First-principles data

tetragonal RbMgAgTe2 (I-4m2) by r²SCAN+SOC (remark: doubtful) => hole mass (harmonic mean over directions) 0.864 m_e
Ga4AlP3Sb2 (Cm) by HSEsol+SOC => computed band gap 1.1 eV